Formula  Symmetry  Functional  Result
SrMoF₄  No. 140  r2SCAN+U  maximum spin polarization of the current over all directions 0.0 %; maximum altermagnetic spin splitting 0.00 eV; average altermagnetic (AM) splitting of opposite-spin bands 0.000 eV; energy of the lowest non-altermagnetic order relative to the lowest altermagnetic order -15.7 meV per magnetic atom
BaCrRuH₇  No. 131  r2SCAN  maximum spin polarization of the current over all directions 0.0 %; maximum altermagnetic spin splitting 0.00 eV; average altermagnetic (AM) splitting of opposite-spin bands 0.000 eV; energy of the lowest non-altermagnetic order relative to the lowest altermagnetic order -29.8 meV per magnetic atom
CoGaS₂Cl  No. 21  r2SCAN  maximum spin polarization of the current over all directions 0.0 %; maximum altermagnetic spin splitting 0.00 eV; average altermagnetic (AM) splitting of opposite-spin bands 0.000 eV; energy of the lowest non-altermagnetic order relative to the lowest altermagnetic order -3.2 meV per magnetic atom
V₃O₄  No. 65  r2SCAN+U  maximum spin polarization of the current over all directions 0.0 %; maximum altermagnetic spin splitting 0.00 eV; average altermagnetic (AM) splitting of opposite-spin bands 0.000 eV
Na₅NiO₂S  No. 123  r2SCAN  maximum spin polarization of the current over all directions 0.0 %; maximum altermagnetic spin splitting 0.00 eV; average altermagnetic (AM) splitting of opposite-spin bands 0.000 eV
MnCN₂  No. 166  r2SCAN  maximum spin polarization of the current over all directions 0.0 %; maximum altermagnetic spin splitting 0.00 eV; average altermagnetic (AM) splitting of opposite-spin bands 0.000 eV
MnF4  I41md  r2SCAN+U  maximum spin polarization of the current over all directions 0.0 %; maximum altermagnetic spin splitting 0.00 eV; average altermagnetic (AM) splitting of opposite-spin bands 0.000 eV; energy of the lowest non-altermagnetic order relative to the lowest altermagnetic order -6.6 meV per magnetic atom
Mn₄NI₅  No. 82  r2SCAN+U  maximum spin polarization of the current over all directions 0.0 %; maximum altermagnetic spin splitting 0.00 eV; average altermagnetic (AM) splitting of opposite-spin bands 0.000 eV; energy of the lowest non-altermagnetic order relative to the lowest altermagnetic order -1.8 meV per magnetic atom
Mn₃SeS₂  No. 44  r2SCAN  maximum spin polarization of the current over all directions 0.0 %; maximum altermagnetic spin splitting 0.00 eV; average altermagnetic (AM) splitting of opposite-spin bands 0.000 eV
MoClF₂  No. 9  r2SCAN+U  maximum spin polarization of the current over all directions 0.0 %; maximum altermagnetic spin splitting 0.00 eV; average altermagnetic (AM) splitting of opposite-spin bands 0.000 eV; energy of the lowest non-altermagnetic order relative to the lowest altermagnetic order -4.4 meV per magnetic atom
FeCr₂Cl₆  No. 58  r2SCAN+U+rVV10  maximum spin polarization of the current over all directions 0.0 %; maximum altermagnetic spin splitting 0.00 eV; average altermagnetic (AM) splitting of opposite-spin bands 0.000 eV; energy of the lowest non-altermagnetic order relative to the lowest altermagnetic order -8.0 meV per magnetic atom
Sr₂Fe₂OS₂F₂  No. 139  r2SCAN  maximum spin polarization of the current over all directions 0.0 %; maximum altermagnetic spin splitting 0.00 eV; average altermagnetic (AM) splitting of opposite-spin bands 0.000 eV; energy of the lowest non-altermagnetic order relative to the lowest altermagnetic order -25.5 meV per magnetic atom
FeOsO₄  No. 12  r2SCAN+U  maximum spin polarization of the current over all directions 0.0 %; maximum altermagnetic spin splitting 0.00 eV; average altermagnetic (AM) splitting of opposite-spin bands 0.000 eV
cubic Laves phase ScCo₂  -  r2SCAN  maximum spin polarization of the current over all directions 0.0 %; maximum altermagnetic spin splitting 0.00 eV; average altermagnetic (AM) splitting of opposite-spin bands 0.000 eV; energy of the lowest non-altermagnetic order relative to the lowest altermagnetic order -180.9 meV per magnetic atom
CoMnF₆  No. 13  r2SCAN+U  maximum spin polarization of the current over all directions 0.0 %; maximum altermagnetic spin splitting 0.00 eV; average altermagnetic (AM) splitting of opposite-spin bands 0.000 eV; energy of the lowest non-altermagnetic order relative to the lowest altermagnetic order -7.0 meV per magnetic atom
wurtzite CoO  -  r2SCAN+U+rVV10  maximum spin polarization of the current over all directions 0.0 %; maximum altermagnetic spin splitting 0.00 eV; average altermagnetic (AM) splitting of opposite-spin bands 0.000 eV; energy of the lowest non-altermagnetic order relative to the lowest altermagnetic order -36.0 meV per magnetic atom
NiF3  C2/c  r2SCAN+U  maximum spin polarization of the current over all directions 0.0 %; maximum altermagnetic spin splitting 0.00 eV; average altermagnetic (AM) splitting of opposite-spin bands 0.000 eV; energy of the lowest non-altermagnetic order relative to the lowest altermagnetic order -433.8 meV per magnetic atom
TlVBr₃  No. 194  r2SCAN+U+rVV10  maximum spin polarization of the current over all directions 0.0 %; maximum altermagnetic spin splitting 0.00 eV; average altermagnetic (AM) splitting of opposite-spin bands 0.000 eV; energy of the lowest non-altermagnetic order relative to the lowest altermagnetic order -1.1 meV per magnetic atom
K₅CoO₂Se  No. 123  r2SCAN+rVV10  maximum spin polarization of the current over all directions 0.0 %; maximum altermagnetic spin splitting 0.00 eV; average altermagnetic (AM) splitting of opposite-spin bands 0.000 eV
KOsO₂F₂  No. 127  r2SCAN+rVV10  maximum spin polarization of the current over all directions 0.0 %; maximum altermagnetic spin splitting 0.00 eV; average altermagnetic (AM) splitting of opposite-spin bands 0.000 eV
Cu₄O₃  No. 141  r2SCAN  maximum spin polarization of the current over all directions 0.0 %; maximum altermagnetic spin splitting 0.00 eV; average altermagnetic (AM) splitting of opposite-spin bands 0.000 eV; energy of the lowest non-altermagnetic order relative to the lowest altermagnetic order -10.8 meV per magnetic atom
AgRuF₄  No. 14  r2SCAN+rVV10  maximum spin polarization of the current over all directions 0.0 %; maximum altermagnetic spin splitting 0.00 eV; average altermagnetic (AM) splitting of opposite-spin bands 0.000 eV; energy of the lowest non-altermagnetic order relative to the lowest altermagnetic order -9.6 meV per magnetic atom
Mn₂CrBrCl₅  No. 8  r2SCAN+U+rVV10  maximum spin polarization of the current over all directions 0.0 %; maximum altermagnetic spin splitting 0.00 eV; average altermagnetic (AM) splitting of opposite-spin bands 0.000 eV
Ag₂MgO₃  No. 119  r2SCAN  maximum spin polarization of the current over all directions 0.0 %; maximum altermagnetic spin splitting 0.00 eV; average altermagnetic (AM) splitting of opposite-spin bands 0.000 eV
Li3NiFe2F12  I41md  r2SCAN+U  maximum spin polarization of the current over all directions 0.0 %; maximum altermagnetic spin splitting 0.00 eV; average altermagnetic (AM) splitting of opposite-spin bands 0.000 eV; energy of the lowest non-altermagnetic order relative to the lowest altermagnetic order -2.8 meV per magnetic atom
Mn₅H₂F₈  No. 31  r2SCAN+U  maximum spin polarization of the current over all directions 0.0 %; maximum altermagnetic spin splitting 0.00 eV; average altermagnetic (AM) splitting of opposite-spin bands 0.000 eV; energy of the lowest non-altermagnetic order relative to the lowest altermagnetic order -3.1 meV per magnetic atom
NaNiFeF₇  No. 15  r2SCAN+U  maximum spin polarization of the current over all directions 0.0 %; maximum altermagnetic spin splitting 0.00 eV; average altermagnetic (AM) splitting of opposite-spin bands 0.000 eV
Na5Co3O8  C2/m  r2SCAN  maximum spin polarization of the current over all directions 0.0 %; maximum altermagnetic spin splitting 0.00 eV; average altermagnetic (AM) splitting of opposite-spin bands 0.000 eV
CrVF₅  No. 15  r2SCAN+U  maximum spin polarization of the current over all directions 0.0 %; maximum altermagnetic spin splitting 0.00 eV; average altermagnetic (AM) splitting of opposite-spin bands 0.000 eV; energy of the lowest non-altermagnetic order relative to the lowest altermagnetic order -6.5 meV per magnetic atom
Cs3MgMn2Cl9  R3m  r2SCAN+U+rVV10  maximum spin polarization of the current over all directions 0.0 %; maximum altermagnetic spin splitting 0.00 eV; average altermagnetic (AM) splitting of opposite-spin bands 0.000 eV
CrTiO₃  No. 9  r2SCAN+U  maximum spin polarization of the current over all directions 0.0 %; maximum altermagnetic spin splitting 0.00 eV; average altermagnetic (AM) splitting of opposite-spin bands 0.000 eV; energy of the lowest non-altermagnetic order relative to the lowest altermagnetic order -10.1 meV per magnetic atom
ZnMnSi₂O₆  No. 15  r2SCAN+U  maximum spin polarization of the current over all directions 0.0 %; maximum altermagnetic spin splitting 0.00 eV; average altermagnetic (AM) splitting of opposite-spin bands 0.000 eV